| compound | case | method | Zr charge in Knizia's intrinsic atomic orbital scheme [e] | intrinsic atomic orbital charge on the iminodiacetate ligand [e] | mean q_IAO per OH ligand [e] | mean IAO fragment charge per aquo ligand [e] | IAO partial charge of the most positively charged hydrogen atom [e] |
|---|---|---|---|---|---|---|---|
| [Zr(C₄H₅NO₄)(OH)₂(H₂O)₂] in aqueous solution | pentagonal bipyramidal, singlet, ligand bound by 1 amine N and 2 carboxyl O; ligand, in any protonation state: iminodiacetate | ωB97M-V/SMD//B3LYP-D4 with no outer waters | 1.71 | -1.15 | -0.46 | 0.18 | 0.442 |